First-principles data

Calculations on CoRu6Si (space group P4/mmm) with r²SCAN yield a width of the spectral range with hyperbolic behavior of 0.00 eV, a C* (CIE L*C*h) of 1, a L* value of 87, an a* (+ red, − green) of -1, a CIELAB yellow-blue coordinate b* of 1 and a lowest principal plasma energy of 3.32 eV. Calculations on the (11-2) surface of TaSbO5 (space group C2/c) with r²SCAN+rVV10 yield an E_surf of 1.19 J/m2. With DD-r²SCANH with spin-orbit coupling, we obtain for Zn2Al2S5 (space group C2) a theoretical E_gap of 4.76 eV. With r²SCAN's bands fitted to HSE06's (with spin-orbit coupling), we obtain for copper zinc tin sulfide (Cu2ZnSnS4) (space group I-4) (temperature: 300, bands: hse06, carriers: electrons, doping: 19) a HSE06+SOC band gap of the bands used of 1.31 eV. Calculations on SrLa3Te4 (space group Cmmm) with r²SCAN+rVV10 yield a ΔH_f of -1.86 eV per atom. Calculations on NiSr2Si (space group R3m) with Meep, on r²SCAN yield a WGP extinction ratio at 365 nm of 7.4 dB and a WGP transmission T (λ = 365 nm) of 52 %. Calculations on dicalcium cuprate (Ca2CuO3) (space group Immm) with Boltzmann equation in r²SCAN+U (remark: without scattering by spins) yield a κ_L,max/κ_L,min at 300 K from the r²SCAN+U phonon BTE of 1.30, a smallest principal value of the lattice thermal conductivity tensor at 300 K from the Boltzmann transport equation with r²SCAN+U of 8.75 W m⁻¹ K⁻¹, an orientation-averaged phonon thermal conductivity at T = 300 K from r²SCAN+U Boltzmann transport calculations of 9.72 W m⁻¹ K⁻¹ and an orientationally averaged lattice contribution to the thermal conductivity for a crystallite size of 20 nm at 300 K (DFT+U, r2SCAN functional) of 5.17 W m⁻¹ K⁻¹. With r²SCAN+U, with HSE06's ε∞, we obtain for Fe5Bi4LaO15 (space group P1) a maximum phonon frequency ω_max at Γ (with NAC) of 670 1/cm. Calculations on Mg3WN4 (space group Pmn21) with r²SCAN yield an electronic part of the relative permittivity (ε_el) of 4.57, a wavenumber of the lowest optical phonon at the Γ point of 124 1/cm and a maximum phonon frequency ω_max at Γ (with NAC) of 917 1/cm. Calculations on Th2CN4 (space group P-3m1) with r²SCAN yield a ΔH_f of -1.47 eV per atom. With HSE, we obtain for NbLi7O6 (space group R3) (remark: without LO-TO splitting) a highest optical phonon frequency at Γ of 753 1/cm. Calculations on Cr2BaO4 (space group Pmmn) (temperature: 300, mass of: Ba, mass: 40.0) with Boltzmann equation in r²SCAN+U, with Ba's mass set to 40 (remark: without scattering by spins) yield a Tr(κ_ph)/3 at T = 300 K from the phonon Boltzmann equation at the r2SCAN+U level, with one atomic species assigned a different mass of 17.29 W m⁻¹ K⁻¹, a largest eigenvalue of the κ_l tensor at 300 K (Peierls–Boltzmann equation, r2SCAN+U, mass of one species rescaled) of 23.31 W m⁻¹ K⁻¹, a smallest principal value of the lattice thermal conductivity tensor at 300 K from the Boltzmann transport equation with r²SCAN+U and a modified mass for one element of 8.89 W m⁻¹ K⁻¹, a max/min anisotropy of κ_lat at 300 K from the r2SCAN+U phonon BTE with mass substitution on one element of 2.62, an average κ_L without isotope scattering at 300 K (r2SCAN+U BTE, one element's mass changed) of 17.56 W m⁻¹ K⁻¹ and a lattice thermal conductivity along the a axis at 300 K from the Boltzmann transport equation using r²SCAN+U, with the mass of one element altered of 19.68 W m⁻¹ K⁻¹. Calculations on V2CeO5 (space group Pbam) with HSE yield a theoretical E_gap of 1.36 eV. With GGA-PBEsol, we obtain for Ti3Y5N8 (space group R-3m) an intrinsic resistivity at 300 K of 28.7 uOhm cm. With HSE, we obtain for chalcopyrite BeGeP2 a theoretical E_gap of 1.59 eV. With Boltzmann equation in r²SCAN, with Pt's mass set to 29, we obtain for PtSi3P2 (space group P1) (temperature: 300, mass of: Pt, mass: 29.0) a wave-like tunneling fraction of the lattice thermal conductivity at 300 K from the Boltzmann transport equation in r2SCAN with the mass of one element altered of 0.21 %, a four-phonon contribution to the total scattering rate of heat-carrying phonons at 300 K with one element's mass modified (BTE, r2SCAN) of 2.6 %, a κ-weighted median phonon MFP at 300 K with mass substitution on one element (Boltzmann transport, r2SCAN meta-GGA) of 202.8 nm, a κ_L along a at 300 K (BTE, r2SCAN, one element's mass modified) of 46.79 W m⁻¹ K⁻¹, a r2SCAN lattice thermal conductivity κ_lat in the b direction at 300 K from the Boltzmann transport equation with one element's mass altered of 51.59 W m⁻¹ K⁻¹ and a κ_L along c at 300 K (r2SCAN BTE, mass of one atomic species changed) of 47.71 W m⁻¹ K⁻¹. With r²SCAN+rVV10, we obtain for Ga2Rb3As2 (10-14) (space group R-3m) a work function Φ of 2.97 eV. With r²SCAN, we obtain for RuSrSi2 (100) (space group P2_1/m) a work function Φ of 2.41 eV. Calculations on Os3Y2B5 (space group C2) with r²SCAN yield a ΔH_f of -0.57 eV per atom. Calculations on MnSrSbF (space group P4/nmm) with r²SCAN yield a r2SCAN BTE mean free path Λ_50 at 50% thermal conductivity accumulation at 300 K of 20.5 nm and a proportion of heat-carrying phonon scattering due to four-phonon interactions in an r2SCAN BTE calculation at 300 K of 7.6 %. With r²SCAN, we obtain for ThY4N5 (space group I4/m) a magnetization M of 0.00 μB per atom. Calculations on orthorhombic perovskite zinc metagermanate with DD-r²SCANH with spin-orbit coupling yield a theoretical E_gap of 5.08 eV. Calculations on orthorhombic magnesium germanium nitride (space group Pna2_1) with AMSET without the carriers' screening of phonons (r²SCAN's bands fitted to HSE06's, with spin-orbit coupling) yield an AMSET-calculated hole mobility μ_h at 900 K of 2 cm²/Vs, an AMSET power factor S²σ at optimal hole doping at 900 K of 4.0 μW/(cm K²), a S (AMSET, p = 10¹⁹ cm⁻³, T = 900 K) of 518 μV/K, a peak p-type ZT at 900 K with an assumed lattice thermal conductivity of 0.31, a hole mobility μ_h at 900 K along the second-highest-mobility axis (AMSET) of 1 cm²/Vs and a polar optical phonon scattering rate of holes in the pure crystal at 900 K of 341.7 per ps. Calculations on InHgCuTe3 (space group Cm) (temperature: 300) with HSE yield a phonon thermal conductivity along c at 300 K from Boltzmann transport calculations with the HSE06 hybrid functional of 1.84 W m⁻¹ K⁻¹. Calculations on Zr6P2N (space group P-62m) with r²SCAN yield a ratio of the second-largest to the largest principal plasma energy of 0.51, a solar absorptivity of a planar surface of 43 %, a luminous transmittance in daylight (10 nm film) of 20 %, a localised surface plasmon Q factor (−ε_1/ε_2) for 633 nm light of 0.00, a power reflection coefficient at 633 nm of 56 % and a reflectance difference between polarizations at 633 nm of 1 points. With r²SCAN+U, we obtain for V3O4F2 (space group Pmn2_1) a largest atomic magnetic moment of 1.49 μB, a magnetization of 0.61 T and a lowest energy among non-FM spin configurations, referenced to FM of 13 meV per magnetic atom. With r²SCAN, we obtain for Pt3V (space group Pm-3m) a compression modulus of 251 GPa. With HSE, we obtain for MnRb2Cl6 (space group Fm-3m) a theoretical E_gap of 2.17 eV. Calculations on RuAs4 (space group C2221) with HSE yield a theoretical E_gap of 0.99 eV. Calculations on TiSc3N4 (space group Cmmm) with phonons alone in r²SCAN, at 300 K yield a conduction-electron mean free path at 300 K calculated with r2SCAN plus any correction for spin-orbit interaction of 12.0 nm and a resistivity due to electron-phonon scattering at 300 K of 14.69 uOhm cm. Calculations on orthorhombic YMO (space group Pnma) with r²SCAN+U (remark: without scattering by spins) yield a BTE-calculated LTC along the a axis at 300 K using r2SCAN+U of 4.97 W m⁻¹ K⁻¹, a lattice contribution to the thermal conductivity along b at 300 K (Peierls–Boltzmann equation, r2SCAN with a Hubbard U correction) of 6.63 W m⁻¹ K⁻¹, a κ_L along c at 300 K (r2SCAN+U, phonon BTE) of 5.86 W m⁻¹ K⁻¹, a r2SCAN+U Boltzmann-transport lattice thermal conductivity κ_l along the highest-κ direction at 300 K of 6.63 W m⁻¹ K⁻¹ and a r2SCAN+U BTE mean phonon thermal conductivity at 300 K neglecting phonon-isotope scattering of 5.84 W m⁻¹ K⁻¹. With r²SCAN, we obtain for BiAc2Te (space group Pmmn) a ΔH_f of -1.55 eV per atom.